Relaxed structures from a DFT study of these cases:
- an O vacancy with added 2 H near the interface of amorphous SiO2 on β-Ga2O3(-201)
- an O vacancy near the interface of amorphous SiO2 on β-Ga2O3(-201)

They can include metastable forms and reference structures, such as a clean host or a free molecule. Learned potentials proposed many of the starting structures, and made any amorphous part.

A periodic cell (Ga60H2O155Si33, charge +4), relaxed in r2SCAN:
250
Lattice="10.5862 0 0 0.3246 10.5813 0 0 0 27.0751" pbc="T T T"
Ga 8.032 0.563 0.348
Ga 4.138 6.776 0.306
Ga 10.308 2.868 0.602
Ga 1.799 4.74 0.674
O 9.803 1.096 0.852
O 3.54 5.14 0.926
O 5.854 7.135 0.915
O 8.097 9.369 0.898
O 9.031 6.538 1.086
O 2.091 0.334 1.224
O 1.44 3.034 1.186
Ga 6.416 8.809 1.225
O 10.815 8.867 1.268
O 7 1.604 1.425
O 3.076 7.965 1.38
O 4.152 2.365 1.477
O 6.343 4.467 1.478
O 5.18 10.082 1.485
O 9.135 3.826 1.599
O 0.894 5.923 1.74
Ga 4.604 4.065 2.215
Ga 9.075 8.418 2.246
Ga 0.184 0.066 2.258
Ga 5.357 1.185 2.289
Ga 7.491 3.213 2.274
Ga 6.629 6.096 2.344
Ga 2.512 2.073 2.401
Ga 1.508 7.535 2.401
Ga 3.556 9.589 2.351
Ga 9.744 5.427 2.529
O 7.237 7.975 2.975
O 1.751 9.296 3.322
O 9.564 10.021 3.269
O 3.528 0.71 3.434
O 0.829 1.482 3.35
O 5.83 2.852 3.442
O 5.139 5.657 3.435
O 10.097 7.269 3.422
O 3.039 3.631 3.458
O 8.014 5.307 3.471
O 6.366 0.115 3.669
O 8.541 2.289 3.707
O 4.535 8.56 3.694
O 0.135 4.388 3.815
O 2.327 6.557 3.836
Ga 8.064 0.585 4.111
Ga 10.263 2.659 4.168
Ga 1.878 4.813 4.169
Ga 4.071 6.875 4.212
Ga 6.221 9.028 4.192
Ga 3.453 0.91 5.245
Ga 5.65 3.051 5.22
Ga 1.6 9.405 5.179
Ga 7.852 5.166 5.281
Ga 10.006 7.285 5.252
O 5.101 1.412 5.911
O 7.299 3.539 5.948
O 1.059 7.792 5.922
O 3.239 9.847 5.908
O 0.11 0.008 6.013
O 7.932 0.673 6.04
O 9.494 5.665 5.989
O 8.809 8.459 6.03
O 2.298 2.095 6.075
O 10.124 2.789 6.084
O 4.514 4.228 6.081
O 1.734 4.912 6.087
O 6.672 6.357 6.072
O 3.915 7.034 6.099
O 6.068 9.131 6.06
Ga 6.157 0.314 7.022
Ga 0.727 1.533 7.038
Ga 2.935 3.645 6.999
Ga 5.117 5.768 7.032
Ga 2.149 6.662 7.023
Ga 7.269 7.885 7.04
Ga 9.468 10.015 6.977
Ga 8.367 2.409 7.055
Ga 10.573 4.515 7.078
Ga 4.293 8.777 7.078
O 7.665 9.622 8.042
O 9.534 1.186 8.114
O 1.162 3.295 8.127
O 3.365 5.425 8.068
O 5.515 7.542 8.103
O 6.827 1.781 8.188
O 9.001 3.923 8.207
O 0.652 6.043 8.186
O 2.768 8.152 8.191
O 4.947 10.319 8.165
O 1.699 0.485 8.342
O 3.917 2.652 8.345
O 10.427 8.97 8.31
O 6.086 4.748 8.415
O 8.254 6.848 8.421
Ga 10.01 7.25 8.731
Ga 3.399 0.959 8.799
Ga 5.64 3.011 8.809
Ga 1.558 9.371 8.824
Ga 7.811 5.124 8.856
Ga 3.218 5.534 9.84
Ga 7.543 9.75 9.82
Ga 9.358 1.375 9.949
Ga 5.313 7.707 9.902
Ga 1.012 3.426 9.957
O 9.164 10.269 10.507
O 0.446 1.802 10.606
O 2.663 3.96 10.623
O 4.848 6.06 10.633
O 6.982 8.12 10.589
O 3.222 1.197 10.671
O 5.566 3.11 10.718
O 9.91 7.324 10.651
O 1.381 9.382 10.709
O 10.397 4.581 10.833
O 4.283 8.932 10.772
O 7.585 5.269 10.856
O 8.23 2.455 11.03
O 6.215 0.084 11.143
O 2.24 6.651 11.053
Ga 8.195 7.036 11.479
Ga 5.857 4.753 11.582
Ga 10.295 9.205 11.65
Ga 4.274 0.012 11.718
Ga 0.439 6.162 11.719
Ga 2.73 8.486 11.782
Ga 1.477 0.801 11.914
Ga 3.651 2.79 11.889
Ga 8.942 3.973 11.885
Ga 6.579 1.979 11.997
O 8.674 8.615 12.543
O 10.445 0.176 12.699
O 4.862 1.549 12.719
O 4.335 4.443 12.702
Ga 3.071 5.729 12.657
Ga 7.402 9.856 12.677
O 3.016 10.118 12.684
O 9.126 5.78 12.812
O 2.057 2.353 12.887
O 0.652 7.87 12.858
O 1.389 5.172 13.019
O 6.903 3.708 13.136
O 3.742 7.365 13.093
O 7.58 0.9 13.29
O 9.8 3.019 13.355
O 6.925 6.851 13.464
Ga 9.332 1.261 13.616
O 5.838 9.414 13.675
Ga 0.969 3.534 13.781
Ga 5.321 7.623 13.928
Si 8.348 6.311 14.187
H 5.479 10.129 14.227
Si 0.342 7.889 14.488
Si 6.878 3.842 14.822
O 9.395 7.359 14.851
O 0.687 9.383 14.984
O 7.885 5.098 15.134
O 1.381 6.868 15.142
O 9.324 0.642 15.515
O 7.486 2.493 15.481
O 0.893 4.142 15.476
O 5.428 4.133 15.499
O 4.746 7.191 15.624
H 3.947 6.464 15.704
O 3.161 5.409 16.021
Si 1.469 5.525 16.042
Si 0.512 10.498 16.139
O 1.23 1.151 16.272
Si 8.068 1.335 16.441
O 3.22 2.906 16.392
Si 4.175 4.182 16.545
O 6.924 0.303 16.904
O 3.875 9.358 16.912
Si 4.843 8.066 17.034
O 6.401 8.484 17.097
Si 2.156 2.072 17.302
O 0.759 5.878 17.413
O 0.409 9.676 17.489
O 8.931 1.827 17.676
Si 6.799 9.77 18.042
O 3.168 1.154 18.141
O 4.603 4.55 18.056
O 4.255 7.128 18.184
O 1.317 2.966 18.344
O 8.108 4.195 18.274
Si 3.808 10.194 18.347
O 5.381 10.078 18.823
Si 8.487 2.767 18.927
O 6.499 6.19 18.922
Si 10.756 6.287 18.869
O 9.144 6.464 18.916
Si 4.919 5.873 18.994
Si 0.945 9.281 18.995
O 8.019 9.453 19.028
O 2.525 9.614 19.147
Si 7.905 5.482 19.255
O 0.813 7.704 19.253
O 7.138 2.142 19.561
Si 0.688 3.459 19.789
O 0.62 5.077 19.826
O 9.775 2.841 19.887
O 10.492 10.122 19.906
Si 8.96 9.735 20.348
O 4.32 5.828 20.467
O 7.838 4.92 20.755
Si 6.882 1.529 21.063
O 1.534 3.008 21.056
O 7.943 0.33 21.172
O 5.36 1.002 21.168
O 9.124 8.464 21.322
O 3.266 10.319 21.74
O 7.309 2.665 22.115
Si 7.265 4.282 22.145
Si 4.381 5.544 22.093
Si 4.129 0.798 22.209
O 5.705 4.649 22.321
O 3.512 2.247 22.494
Si 2.319 3.311 22.45
O 3.004 4.774 22.46
O 0.902 8.762 22.547
Si 9.851 8.577 22.786
Si 2.161 9.767 22.86
O 4.528 6.87 23.006
O 8.254 4.835 23.278
O 1.171 0.543 23.402
O 9.258 9.917 23.495
O 4.76 0.284 23.6
O 9.384 7.252 23.585
O 1.314 3.103 23.727
O 3.103 9.165 24.023
Si 8.288 6.186 24.168
O 6.776 6.694 24.25
Si 0.814 1.723 24.417
Si 5.239 7.122 24.478
O 9.816 1.574 24.713
Si 4.431 9.865 24.676
Si 8.95 0.178 24.871
O 5.45 8.672 24.966
O 4.318 6.456 25.614
O 7.622 0.615 25.655
O 8.71 5.799 25.664
O 1.509 1.489 25.89
O 9.948 9.681 25.912
O 3.713 0.074 26.041
O 0.289 7.208 26.326
O 1.84 9.39 26.331
Si 2.226 0.23 26.644
O 0.16 4.618 26.715
Si 0.413 8.77 26.678
Si 9.825 6.033 26.771

A periodic cell (Ga60H2O155Si33, charge +2), relaxed in r2SCAN:
250
Lattice="10.5862 0 0 0.3246 10.5813 0 0 0 27.0751" pbc="T T T"
Ga 4.136 6.787 0.321
Ga 8.025 0.562 0.37
Ga 10.297 2.872 0.627
Ga 1.796 4.738 0.69
O 9.803 1.095 0.853
O 3.542 5.136 0.905
O 5.855 7.138 0.921
O 8.088 9.366 0.901
O 9.022 6.543 1.088
O 2.085 0.33 1.235
O 1.441 3.025 1.173
Ga 6.412 8.808 1.286
O 10.81 8.869 1.27
O 6.981 1.609 1.421
O 3.068 7.971 1.38
O 4.144 2.357 1.484
O 6.334 4.457 1.478
O 5.168 10.08 1.496
O 9.114 3.838 1.592
O 0.874 5.944 1.709
Ga 4.596 4.059 2.227
Ga 0.183 0.06 2.272
Ga 5.348 1.18 2.316
Ga 7.481 3.207 2.294
Ga 6.622 6.085 2.347
Ga 9.074 8.415 2.255
Ga 2.506 2.068 2.416
Ga 1.509 7.528 2.418
Ga 3.557 9.583 2.386
Ga 9.735 5.433 2.545
O 7.238 7.968 2.981
O 0.824 1.486 3.344
O 1.748 9.287 3.324
O 9.561 10.017 3.263
O 3.526 0.705 3.449
O 3.03 3.634 3.445
O 5.128 5.647 3.425
O 10.09 7.262 3.426
O 5.821 2.841 3.453
O 8.003 5.298 3.469
O 6.38 0.082 3.648
O 8.55 2.263 3.681
O 4.557 8.529 3.682
O 0.152 4.37 3.779
O 2.341 6.526 3.808
Ga 8.064 0.57 4.138
Ga 10.258 2.657 4.184
Ga 1.881 4.798 4.212
Ga 4.074 6.857 4.242
Ga 6.229 9.012 4.234
Ga 5.636 3.034 5.244
Ga 1.579 9.389 5.195
Ga 3.454 0.888 5.277
Ga 7.827 5.179 5.293
Ga 9.982 7.282 5.272
O 5.117 1.378 5.895
O 7.303 3.529 5.904
O 1.058 7.756 5.884
O 3.236 9.809 5.87
O 7.922 0.661 6.036
O 9.493 5.636 5.953
O 8.77 8.456 6.008
O 0.409 10.58 5.99
O 2.292 2.09 6.065
O 10.121 2.789 6.076
O 4.494 4.213 6.085
O 1.729 4.895 6.1
O 6.643 6.366 6.057
O 3.897 7.004 6.106
O 6.054 9.114 6.077
Ga 0.726 1.513 7.036
Ga 8.349 2.414 7.047
Ga 2.929 3.623 7.047
Ga 9.434 9.999 6.998
Ga 6.143 0.295 7.082
Ga 10.55 4.511 7.105
Ga 5.107 5.751 7.061
Ga 2.125 6.644 7.052
Ga 7.247 7.886 7.087
Ga 4.266 8.758 7.099
O 9.543 1.18 8.062
O 6.835 1.802 8.146
O 1.157 3.283 8.125
O 3.35 5.398 8.099
O 5.485 7.505 8.112
O 7.648 9.612 8.085
O 4.892 10.305 8.112
O 8.975 3.914 8.204
O 0.613 6.043 8.163
O 2.731 8.14 8.154
O 1.704 0.455 8.316
O 10.43 8.935 8.255
O 3.932 2.604 8.356
O 6.092 4.712 8.392
O 8.252 6.811 8.376
Ga 9.982 7.245 8.776
Ga 1.54 9.352 8.838
Ga 3.394 0.921 8.873
Ga 5.646 2.984 8.865
Ga 7.793 5.12 8.909
Ga 9.394 1.33 9.888
Ga 3.268 5.465 9.893
Ga 5.297 7.65 9.934
Ga 7.479 9.772 9.931
Ga 1.017 3.409 9.97
O 9.174 10.253 10.427
O 6.963 8.088 10.546
O 0.459 1.771 10.566
O 2.685 3.882 10.616
O 5.958 0.293 10.73
O 3.163 1.134 10.711
O 5.673 3.088 10.737
O 4.899 5.977 10.658
O 9.882 7.299 10.657
O 4.191 8.862 10.703
O 1.33 9.322 10.686
O 10.404 4.583 10.789
O 7.611 5.247 10.868
O 2.249 6.589 11.048
O 8.371 2.326 11.182
Ga 8.152 7.137 11.583
Ga 5.89 4.675 11.702
Ga 0.434 6.154 11.716
Ga 10.234 9.211 11.656
Ga 4.637 10.471 11.736
Ga 2.68 8.434 11.792
Ga 1.495 0.754 11.899
Ga 6.479 1.697 11.901
Ga 8.909 4.064 11.855
Ga 3.602 2.732 11.955
O 10.433 0.194 12.647
O 8.691 8.659 12.559
O 4.794 1.52 12.728
O 4.294 4.38 12.727
Ga 3.071 5.703 12.709
O 2.959 10.06 12.669
O 9.171 5.79 12.815
O 0.723 7.853 12.841
Ga 9.164 1.429 12.935
O 1.998 2.321 12.909
O 1.38 5.145 13.016
O 3.777 7.319 13.09
O 7.514 0.803 13.208
O 6.919 3.778 13.161
O 9.767 3.111 13.314
O 5.537 9.518 13.315
O 6.958 6.799 13.396
Ga 0.927 3.518 13.795
Ga 5.397 7.742 13.828
H 5.208 10.125 14.001
Ga 7.769 9.588 14.087
Si 8.389 6.299 14.189
Si 0.407 7.883 14.468
Si 6.91 3.85 14.831
O 9.487 7.294 14.857
O 0.715 9.38 14.964
O 1.464 6.88 15.132
O 7.903 5.123 15.171
O 7.507 2.502 15.488
O 5.458 4.134 15.527
O 0.918 4.155 15.487
O 9.277 0.529 15.634
H 4.075 6.567 15.613
O 4.834 7.264 15.577
O 3.199 5.409 16.034
Si 1.521 5.537 16.031
Si 0.475 10.496 16.116
O 1.206 1.16 16.271
Si 8.09 1.331 16.439
O 3.239 2.899 16.421
Si 4.193 4.183 16.547
O 3.905 9.387 16.926
O 6.876 0.418 17.017
Si 4.88 8.099 17.016
O 6.421 8.521 17.188
Si 2.131 2.072 17.286
O 0.791 5.911 17.399
O 0.507 9.64 17.471
O 8.927 1.875 17.69
O 4.623 4.548 18.072
O 4.268 7.129 18.135
Si 6.789 9.838 18.088
O 3.106 1.153 18.174
O 1.303 2.982 18.337
O 8.096 4.237 18.282
Si 3.812 10.207 18.363
Si 10.774 6.306 18.844
Si 8.476 2.804 18.919
O 6.503 6.227 18.948
O 9.16 6.497 18.9
O 5.369 10.127 18.879
Si 4.925 5.892 18.969
Si 0.99 9.273 18.978
O 8.015 9.511 19.076
O 2.57 9.576 19.19
Si 7.917 5.526 19.251
O 0.83 7.705 19.285
O 7.131 2.203 19.594
Si 0.674 3.479 19.769
O 0.619 5.096 19.812
O 9.756 2.883 19.898
O 10.539 10.132 19.886
Si 9.007 9.787 20.344
O 4.319 5.87 20.45
O 7.872 4.979 20.763
Si 6.938 1.566 21.085
O 1.51 3.039 21.056
O 8.051 0.414 21.181
O 5.441 0.974 21.232
O 9.143 8.518 21.334
O 3.313 10.324 21.756
O 7.332 2.712 22.142
Si 7.29 4.328 22.136
Si 4.394 5.577 22.067
Si 4.162 0.821 22.215
O 5.725 4.692 22.301
O 3.542 2.283 22.404
Si 2.336 3.334 22.42
O 3.022 4.797 22.445
O 0.923 8.782 22.564
Si 9.868 8.616 22.793
Si 2.188 9.786 22.861
O 4.534 6.893 22.998
O 8.275 4.872 23.279
O 1.193 0.572 23.375
O 9.286 9.957 23.509
O 9.385 7.295 23.594
O 4.725 0.376 23.659
O 1.372 3.114 23.73
O 3.114 9.192 24.04
Si 8.3 6.216 24.176
O 6.779 6.697 24.257
Si 0.861 1.735 24.418
Si 5.247 7.152 24.467
O 9.866 1.592 24.735
Si 4.442 9.89 24.692
Si 8.981 0.207 24.891
O 5.492 8.71 24.903
O 4.319 6.521 25.615
O 7.653 0.654 25.665
O 8.722 5.822 25.668
O 1.573 1.48 25.874
O 9.953 9.687 25.92
O 3.739 0.034 26.092
O 0.29 7.214 26.324
O 1.839 9.393 26.331
Si 2.243 0.219 26.665
O 0.157 4.617 26.716
Si 0.415 8.773 26.688
Si 9.833 6.037 26.788

A periodic cell (Ga60H2O155Si33, charge +2), relaxed in r2SCAN:
250
Lattice="10.5862 0 0 0.3246 10.5813 0 0 0 27.0751" pbc="T T T"
Ga 4.089 6.82 0.308
Ga 7.982 0.596 0.355
Ga 10.251 2.901 0.632
Ga 1.749 4.766 0.69
O 9.763 1.121 0.841
O 3.496 5.166 0.885
O 5.809 7.173 0.905
O 8.042 9.399 0.888
O 8.971 6.566 1.071
O 2.053 0.349 1.218
O 1.4 3.044 1.155
Ga 6.366 8.842 1.284
O 10.765 8.898 1.264
O 6.934 1.641 1.404
O 3.02 7.998 1.378
O 4.099 2.389 1.477
O 6.284 4.488 1.466
O 5.123 10.113 1.499
O 9.061 3.869 1.578
O 0.824 5.972 1.708
Ga 4.547 4.092 2.219
Ga 0.131 0.09 2.271
Ga 5.305 1.215 2.311
Ga 7.43 3.239 2.287
Ga 6.57 6.116 2.337
Ga 9.022 8.454 2.253
Ga 2.459 2.098 2.407
Ga 1.458 7.559 2.417
Ga 3.507 9.615 2.384
Ga 9.678 5.463 2.539
O 7.185 8.006 2.972
O 0.774 1.517 3.335
O 1.694 9.322 3.326
O 9.508 10.053 3.262
O 3.471 0.741 3.445
O 5.773 2.876 3.446
O 2.972 3.67 3.431
O 5.068 5.685 3.402
O 10.032 7.295 3.419
O 7.946 5.326 3.461
O 6.333 0.12 3.645
O 8.502 2.292 3.671
O 4.504 8.564 3.679
O 10.682 4.391 3.763
O 2.284 6.559 3.807
Ga 8.013 0.607 4.151
Ga 10.206 2.681 4.192
Ga 1.819 4.83 4.202
Ga 4.019 6.89 4.235
Ga 6.175 9.051 4.23
Ga 5.581 3.08 5.239
Ga 1.519 9.436 5.2
Ga 3.387 0.938 5.27
Ga 7.772 5.207 5.29
Ga 9.918 7.325 5.268
O 5.051 1.426 5.887
O 7.249 3.557 5.906
O 9.441 5.673 5.933
O 0.995 7.8 5.882
O 3.178 9.86 5.877
O 0.022 0.041 6.005
O 4.428 4.27 6.047
O 6.579 6.41 6.019
O 8.712 8.511 5.998
O 7.858 0.713 6.052
O 2.227 2.13 6.076
O 10.056 2.812 6.08
O 1.646 4.93 6.087
O 3.831 7.054 6.094
O 5.998 9.168 6.07
Ga 2.869 3.681 7.027
Ga 5.048 5.796 7.045
Ga 2.059 6.689 7.043
Ga 9.377 10.044 7.014
Ga 6.08 0.356 7.074
Ga 0.648 1.564 7.06
Ga 8.279 2.45 7.087
Ga 10.486 4.549 7.103
Ga 7.19 7.915 7.065
Ga 4.213 8.801 7.093
O 3.265 5.433 8.049
O 9.457 1.208 8.116
O 1.076 3.311 8.139
O 5.429 7.559 8.077
O 7.59 9.665 8.066
O 4.852 10.357 8.131
O 6.737 1.847 8.193
O 8.93 3.953 8.18
O 0.554 6.079 8.184
O 2.675 8.185 8.16
O 1.637 0.492 8.315
O 3.879 2.676 8.331
O 8.214 6.829 8.325
O 10.368 8.96 8.269
O 6.053 4.759 8.351
Ga 3.325 0.994 8.812
Ga 9.915 7.276 8.813
Ga 5.572 3.075 8.915
Ga 7.754 5.146 8.909
Ga 1.475 9.392 8.851
Ga 3.101 5.514 9.839
Ga 5.231 7.684 9.907
Ga 7.467 9.73 9.889
Ga 9.283 1.335 9.973
Ga 0.909 3.412 9.99
O 6.949 8.05 10.433
O 4.74 6.014 10.505
O 9.132 10.216 10.453
O 0.381 1.76 10.586
O 2.574 3.925 10.591
O 3.164 1.216 10.653
O 9.779 7.317 10.705
O 4.178 8.951 10.692
O 1.266 9.369 10.708
O 5.521 3.207 10.797
O 7.611 5.182 10.813
O 10.296 4.54 10.891
O 2.121 6.63 11.018
O 6.111 0.079 11.146
O 8.177 2.365 11.093
Ga 7.946 7.004 11.644
Ga 4.206 0.021 11.698
Ga 5.778 4.931 11.736
Ga 0.323 6.158 11.716
Ga 2.643 8.489 11.749
Ga 10.142 9.163 11.692
Ga 1.392 0.79 11.921
Ga 3.59 2.825 11.896
Ga 8.78 3.971 11.925
Ga 6.493 1.919 12.014
O 8.516 8.623 12.569
O 2.944 10.132 12.646
O 10.362 0.141 12.706
O 4.769 1.563 12.715
O 4.188 4.458 12.737
Ga 2.984 5.805 12.704
O 6.362 6.472 12.666
O 1.968 2.354 12.864
O 9.017 5.881 12.929
O 0.672 7.882 12.858
Ga 7.028 9.675 12.941
O 1.289 5.194 13.013
O 3.667 7.453 13.024
O 6.953 3.645 13.166
O 7.438 0.765 13.322
O 9.72 2.984 13.372
Ga 9.183 1.217 13.534
Ga 5.454 7.841 13.557
Ga 0.888 3.538 13.749
Si 8.59 6.334 14.476
Si 0.638 7.85 14.5
Si 7.01 3.79 14.83
O 7.393 7.431 14.784
O 0.906 9.365 14.99
O 1.788 6.881 15.07
O 9.874 7.129 15.065
O 8.082 4.966 15.178
O 0.996 4.168 15.449
H 4.101 6.618 15.41
O 4.792 7.339 15.4
O 9.374 0.541 15.508
O 7.576 2.408 15.473
O 5.58 4.077 15.552
H 7.36 7.766 15.699
O 3.309 5.323 16.034
Si 1.664 5.525 15.982
Si 0.596 10.482 16.099
O 1.281 1.158 16.265
Si 8.139 1.248 16.42
O 3.358 2.824 16.433
Si 4.297 4.125 16.545
O 6.973 0.257 16.921
Si 4.84 8.065 16.876
O 3.891 9.373 16.896
O 6.409 8.467 17.081
Si 2.22 2.053 17.291
O 0.91 5.957 17.327
O 0.471 9.679 17.47
O 8.974 1.763 17.674
O 4.303 7.079 18.022
Si 6.809 9.744 18.043
O 4.696 4.492 18.082
O 3.134 1.11 18.217
O 8.106 4.156 18.215
O 1.36 2.974 18.304
Si 3.827 10.153 18.348
Si 0.219 6.285 18.747
O 9.183 6.429 18.744
O 5.401 10.056 18.828
Si 8.503 2.738 18.876
Si 4.962 5.881 18.911
O 6.547 6.207 18.883
Si 0.979 9.261 18.967
O 8.024 9.418 19.043
Si 7.948 5.471 19.163
O 0.789 7.696 19.244
O 2.569 9.525 19.16
O 7.15 2.136 19.533
Si 0.699 3.466 19.722
O 0.625 5.08 19.729
O 9.788 2.846 19.84
O 10.528 10.109 19.884
Si 8.996 9.739 20.327
O 4.342 5.923 20.39
O 7.926 4.947 20.685
Si 6.926 1.539 21.041
O 1.508 3.046 21.028
O 8.017 0.366 21.143
O 5.427 0.958 21.196
O 9.135 8.486 21.33
O 3.302 10.314 21.73
Si 4.408 5.593 22.003
O 7.336 2.707 22.069
Si 7.309 4.327 22.064
Si 4.149 0.816 22.187
O 5.747 4.708 22.2
O 3.546 2.286 22.355
Si 2.345 3.341 22.384
O 3.041 4.8 22.375
O 0.906 8.783 22.556
Si 9.851 8.616 22.795
Si 2.174 9.787 22.843
O 4.531 6.888 22.965
O 8.271 4.883 23.221
O 1.191 0.583 23.339
O 9.273 9.968 23.492
O 4.698 0.39 23.641
O 9.358 7.303 23.6
O 1.388 3.121 23.699
O 3.099 9.192 24.021
Si 8.276 6.206 24.157
O 6.749 6.663 24.245
Si 0.866 1.744 24.391
Si 5.226 7.154 24.443
O 9.869 1.604 24.703
Si 4.429 9.889 24.671
O 5.496 8.717 24.843
Si 8.969 0.23 24.873
O 7.643 0.695 25.64
O 8.695 5.802 25.645
O 4.28 6.563 25.597
O 1.583 1.481 25.84
O 9.923 9.71 25.909
O 3.725 0.008 26.083
O 0.24 7.236 26.316
O 1.806 9.401 26.318
Si 2.227 0.219 26.651
O 10.706 4.639 26.713
Si 0.377 8.793 26.684
Si 9.788 6.053 26.78
